1. bulk solid phase of ScF₃ (Pm-3m), etch reaction ScF3(s) + 3 H2O(g) → Sc(OH)3(g) + 3 HF(g): RPBE//r2SCAN+rVV10 (remark: only r2SCAN+rVV10 has a lab check's verdict) net reaction energy per atom removed 4.46 eV
2. otherwise hydrogen-terminated Si(110) surface, band of the Si-H stretch of SiH bonded to three Si (4 modes per cell) at the reacting site after the step SnCl4(g) → SnCl3* + Cl* (at two bonded surface atoms (bare Si and bare Si)), lateral cell size 1.3 nm²: rev-vdW-DF2 (remark: the product may have lower forms) bond length averaged over the stretching bonds 1.501 Å
3. reaction Ru(tmm)(CO)3(g) + HCHO(g) → Ru(s) + CH3CCH(g) + 1/2 C2H2(g) + 4 CO(g) + 3/2 H2(g), tmm: trimethylenemethane: r2SCAN+rVV10//rev-vdW-DF2 (remark: this method missed its lab check, putting depositions too far uphill) ΔEel for the reaction 5.89 eV, Gibbs free energy of reaction at 200 °C and 1 bar partial pressure of each gas 1.84 eV, Gibbs free energy of reaction at 300 °C and 1 bar partial pressure of each gas 1.11 eV, Gibbs free energy of reaction at 400 °C and 1 bar partial pressure of each gas 0.38 eV
4. MoF₄ on Si-precovered (17.7 nm⁻²), Si-terminated Mo₃Si(110), simulation cell of 1.35 nm² in the surface plane: optB88-vdW//rev-vdW-DF2 (remark: the same calculation in rev-vdW-DF2 missed its lab check on clean surfaces; the surface itself rearranges; the search may have missed a lower arrangement of the layer) adsorption energy ΔE_ads (exothermic negative) -2.08 eV